Calculated properties

Formula, System, Method, Result
Bi2Te2S, ultrathin sheet, RPBE+D3, electron affinity 4.3 eV
TaS2, "sheet, two layers, turned 180°, S over S", PBE+rVV10L, density of states within about 0.2 eV of the Fermi level 0.742 states/eV per atom